DFT results

1. MoSi₂ (space group I4/mmm), point defect Si_{Mo}: r²SCAN + dilute-defect thermodynamics (remark: not checked against measurements; may not be converged with the cell's size) effective (Arrhenius) formation energy at 300 °C (stoichiometric crystal) 4.02 eV, effective (Arrhenius) formation energy at 300 °C (0.2 at.% excess Mo) 9.33 eV, effective (Arrhenius) formation energy at 300 °C (0.2 at.% excess Si) 0.43 eV